compound  symmetry  case  theory  remark  γ_surf [J m-2]  experiment
Cd4S3Se  Cm  (010) surface, 6.4 Å film  PET-MAD-S 1.6+D3(BJ) (machine-learned potential)  -  0.54  -
pyrite-type CdS₂(001) slab  Pa3̄  15.7 Å film  CHGNet 0.3.0+D3(BJ) (machine-learned potential)  -  0.38  -
wurtzite InSb(112̄0) slab  P6₃mc  11.7 Å film  SevenNet-0 (machine-learned potential)  -  0.29  -
NaYS2  R-3m  (11-20) surface, 8.0 Å film  revPBE  doubtful: it includes the strain energy of another functional's geometry  0.69  -
AgSe(110) slab  F4̄3m  8.4 Å film  DFT (PBE)  -  0.24  -
TiNiS₂(010) slab  Imm2  5.6 Å film  DFT (r2SCAN)  doubtful: it includes the strain energy of another functional's geometry  1.83  -
FeNiSi₂(100) slab  P2₁  13.4 Å film  PET-OMat-S (machine-learned potential)  -  1.57  -
rock-salt MgTe(001) slab  -  11.9 Å film  PBE+D3  doubtful: it includes the strain energy of another functional's geometry  0.42  -
wurtzite ZnS  P63mc  (11-20) surface, 3.8 Å film  vdW-DF2  -  0.42  -
Ta₂N(101̄0) slab  P3̄m1  8.1 Å film  DFT (LDA)  doubtful: it includes the strain energy of another functional's geometry  3.62  -
ordered Ta₀.₅Nb₀.₅C(110) slab  P4/mmm  8.9 Å film  PW91  doubtful: it includes the strain energy of another functional's geometry  1.60  -
Sc2GaN3  Immm  (010) surface, 4.5 Å film  DFT (PBE)  -  0.84  -
AgInSe₂(100) slab  P4/nmm  3.9 Å film  WC  doubtful: it includes the strain energy of another functional's geometry  0.19  -
tetragonal YC₂(100) slab  I4/mmm  3.6 Å film  DFT (r2SCAN)  -  1.15  -
krutaite (CuSe₂)  -  (110) surface, 6.6 Å film  PET-OMAD-S (machine-learned potential)  -  0.49  -
Sb₂InP₃(112̄0) slab  P6̄m2  9.2 Å film  DFT (PBEsol)  -  0.32  -
WGeSi(010) slab  Cmcm  12.1 Å film  r²SCAN+rVV10  doubtful: it includes the strain energy of another functional's geometry  2.30  -
FePd(112̄0) slab  R3̄m  4.0 Å film  MACE-MPA-0 (machine-learned potential)  -  1.65  -
B1 MgSe(001) slab  -  10.9 Å film  PW91  doubtful: it includes the strain energy of another functional's geometry  0.34  -
LaSO  Cmce  (110) surface, 8.1 Å film  DFT (LDA)  -  1.20  -
Cd₅HgS₆(010) slab  Cm  18.9 Å film  PET-MAD-S 1.6+D3(BJ) (machine-learned potential)  -  0.58  -
Cr  Im-3m  (110) surface, 10.0 Å film  DFT (PBE)  doubtful  3.39  Cr (bcc, Im-3m): mean surface energy = 2.2 J/m²
ordered Ca₀.₅Sr₀.₅O₂(100) slab  I422  9.7 Å film  PET-OMAD-S (machine-learned potential)  -  0.97  -
ordered PtGe₀.₅Si₀.₅(010) slab  Pmc2₁  18.3 Å film  PET-OMAD-S (machine-learned potential)  -  1.87  -
rock-salt LiH(001) slab  -  4.0 Å film  revPBE  doubtful: it includes the strain energy of another functional's geometry  0.24  -
In2AlSb3  P3m1  (11-20) surface, 4.5 Å film  PET-OMAD-S (machine-learned potential)  -  0.42  -
Fe₂O₃(0001) slab  R3̄c  4.4 Å film  rigid-ion Morse (force field)  -  3.64  Fe2O3 (haematite, R-3c): mean surface energy = 1.357 J/m² (surface free energy in vacuo)
CuAu-type NaBi(110) slab  -  9.6 Å film  DFT (PBEsol)  -  0.33  -
IrPtGeSi(010) slab  Pmc2₁  18.2 Å film  optB86b-vdW  doubtful: it includes the strain energy of another functional's geometry  2.16  -
AlCu(101̄0) slab  R3̄m  5.6 Å film  DFT (PBEsol)  -  1.24  -
InGaAs2  Pmn21  (100) surface, 6.2 Å film  PET-OMat-S (machine-learned potential)  -  0.51  -
NiCuO₄(110) slab  Imma  4.0 Å film  DFT (r2SCAN)  doubtful: it includes the strain energy of another functional's geometry  0.92  -